DFT (r2SCAN) predicts that the (100) surface plane of triclinic Ca16CrSi7O32 [#1] has a surface energy of 1.02 J/m².
DFT (r2SCAN) gives the (0001) surface of ZnTi4N3 [P63/mmc] a surface energy of 1.91 J/m².
DFT (r2SCAN) predicts that the (100) surface of LuPdGa [Pnma] has a surface energy of 1.46 J/m².
r2SCAN+rVV10 predicts that the (110) surface plane of orthorhombic GdRhTe [#62] has a surface energy of 1.06 J/m².
DFT (r2SCAN) predicts that the (101) surface of Co2N [P4/mmm] has a surface energy of 1.50 J/m².
r2SCAN+rVV10 predicts that the (310) surface plane of antiperovskite Sc3PbB has a surface energy of 1.82 J/m².
DFT (r2SCAN) gives the (310) surface of CdZn4O5 [Cmc21] a surface energy of 1.08 J/m².
DFT-PBEsol gives the (100) surface plane of cubic TiTc2Sb [#225] a surface energy of 2.41 J/m².
DFT (r2SCAN) gives the (001) surface plane of orthorhombic NdNi2In [#51] (no spin) a surface energy of 0.75 J/m².
DFT (r2SCAN) gives the (310) surface plane of tetragonal Zr2TaSi2 [#127] a surface energy of 2.48 J/m².
DFT (r2SCAN) gives the (100) surface plane of tetragonal Y2SiTe [#141] a surface energy of 0.58 J/m².
r2SCAN+rVV10 predicts that the (0001) surface plane of rhombohedral bismuth scandate [#161] has a surface energy of 1.39 J/m².
r2SCAN+rVV10 gives the (111) surface plane of tetragonal LiCaSb [#129] a surface energy of 0.74 J/m².
DFT (r2SCAN) predicts that the (101) surface plane of tetragonal Mg4Cd11ZnTe16 [#121] has a surface energy of 0.30 J/m².
r2SCAN+rVV10 predicts that the (010) surface plane of triclinic Fe3Al2Si3 [#2] (no spin) has a surface energy of 2.24 J/m².
DFT (r2SCAN) gives the (21-31) surface plane of hexagonal BaPd2Au3 [#191] a surface energy of 1.06 J/m².
DFT (r2SCAN) predicts that the (100) surface plane of Aurivillius-phase calcium bismuth tantalate [#36] (another cut) has a surface energy of 1.30 J/m².
DFT (r2SCAN) predicts that the (011) surface of Ni3RhSi4 [Pm] (no spin) has a surface energy of 1.68 J/m².
DFT-PBEsol predicts that the (311) surface of Heusler Ni2NbGa [Fm-3m] (no spin) has a surface energy of 2.30 J/m².
r2SCAN+rVV10 gives the (110) surface of Al2IrO6 [P42/mnm] a surface energy of 1.25 J/m².
DFT (r2SCAN) predicts that the (001) surface of SrZn [Pnma] has a surface energy of 0.56 J/m².
DFT (r2SCAN) gives the (10-11) surface plane of rhombohedral Cs4BaI6 [#167] a surface energy of 0.15 J/m².
DFT (r2SCAN) predicts that the (01-15) surface of Ta2V3Os [R-3m] has a surface energy of 3.34 J/m².
r2SCAN+rVV10 predicts that the (101) surface plane of tetragonal Ag2InBS4 [#82] has a surface energy of 0.47 J/m².